Ti2VGe6 (space group C222) by DFT-PBEsol -> E_f -0.44 eV per atom